## NaScH$_4$ in No. 63
DFT-r2SCAN results
formation energy: -0.25 eV atom⁻¹

## MoAgZn$_2$ in No. 123
mBEEF results
formation energy: 0.05 eV atom⁻¹

## antiperovskite La$_3$AlC
DFT (LDA) results
formation energy: -0.14 eV atom⁻¹

## Ti2CuAl5 in Cmmm
DFT-HSE06 results
remark: doubtful: it includes the strain energy of another functional's geometry
formation energy: -0.46 eV atom⁻¹

## Mg4Cu2SnGe in P-6m2
DFT-HSE06 results
remark: doubtful: it includes the strain energy of another functional's geometry
formation energy: -0.03 eV atom⁻¹

## ordered SrGaAlTe$_{0.5}$S$_{3.5}$ in No. 8
DFT-PBEsol results
formation energy: -1.25 eV atom⁻¹

## Ti4CuAl3 in P4/mmm
DFT-HSE06 results
remark: doubtful: it includes the strain energy of another functional's geometry
formation energy: -0.34 eV atom⁻¹

## LiCuS in No. 194
DFT-r2SCAN results
formation energy: -0.81 eV atom⁻¹

## ordered NbW$_{0.5}$Mo$_{0.5}$ in No. 225
RPA@r2SCAN results
formation energy: -0.08 eV atom⁻¹

## La$_2$YScO$_6$ in No. 187
DFT-r2SCAN results
formation energy: -3.46 eV atom⁻¹

## Sc$_4$AgZn in No. 123
DFT-r2SCAN results
formation energy: -0.20 eV atom⁻¹

## Ba3Y in Fm-3m
rMS-RPBEl results
formation energy: 0.23 eV atom⁻¹

## Zn4SSeTe2 in R3m
AM05 results
remark: doubtful: it includes the strain energy of another functional's geometry
formation energy: -0.51 eV atom⁻¹

## TiFe$_3$Al$_2$ in No. 123
DFT-PBEsol results
formation energy: -0.41 eV atom⁻¹

## TiMoRu$_3$Ir$_3$ in No. 99
DFT-r2SCAN results
formation energy: -0.35 eV atom⁻¹

## ordered GeS$_{0.5}$Se$_{0.5}$Te in No. 156
DFT-r2SCAN results
remark: doubtful: it includes the strain energy of another functional's geometry
formation energy: 0.01 eV atom⁻¹

## CaScSb in P4/nmm
DFT-HSE06 results
formation energy: -0.92 eV atom⁻¹

## MgCdZn3S5 in R3m
MACE-MPA-0 (machine-learned potential) results
formation energy: -0.88 eV atom⁻¹

## BaSrPb$_2$Sb$_2$O in No. 44
DFT-r2SCAN results
formation energy: -1.13 eV atom⁻¹

## ordered MgS$_{0.5}$Te$_{0.5}$ in No. 122
DFT-PBEsol results
formation energy: -1.09 eV atom⁻¹

## ZrTi2S3H3Br3 in Cm
PET-OMat-S+D3(BJ) (machine-learned potential) results
formation energy: -1.20 eV atom⁻¹

## ordered LuIn$_{0.5}$Ga$_{0.5}$N$_2$ in No. 38
optB88-vdW results
formation energy: -1.15 eV atom⁻¹

## ScSe in P-6m2
DFT-PBEsol results
formation energy: -1.61 eV atom⁻¹

## Cu$_2$SbPS$_8$ in No. 5
PET-OMAD-S+D3(BJ) (machine-learned potential) results
formation energy: -0.10 eV atom⁻¹

## HfTi$_2$Pt$_4$Sb$_4$ in No. 121
BEEF-vdW results
remark: doubtful: it includes the strain energy of another functional's geometry
formation energy: -0.70 eV atom⁻¹

## Cr3Si in Fm-3m
DFT (LDA) results
formation energy: -0.17 eV atom⁻¹
experiment: Cr3Si (Pm-3n): formation enthalpy -30 kcal/mol, or -0.325 eV/atom (298 K)

## Pb3ZnSe3Te in R3m
DFT-PBEsol results
formation energy: -0.41 eV atom⁻¹

## V$_2$IrRh$_5$ in No. 139
DFT-PBEsol results
formation energy: -0.42 eV atom⁻¹

## ordered Ba$_{0.5}$Sr$_{0.5}$Nb$_2$O$_6$ in No. 10
BLYP results
remark: doubtful: it includes the strain energy of another functional's geometry
formation energy: -2.88 eV atom⁻¹

## ordered Sc$_{0.75}$In$_{0.125}$Al$_{0.125}$N in No. 160
DFT-r2SCAN results
formation energy: -1.77 eV atom⁻¹

## Ba$_2$Pt$_2$Zn in No. 166
DFT-r2SCAN results
formation energy: -0.68 eV atom⁻¹

## Hf$_4$C$_2$AsSe in No. 187
PET-MAD-S 1.6 (machine-learned potential) results
formation energy: -1.26 eV atom⁻¹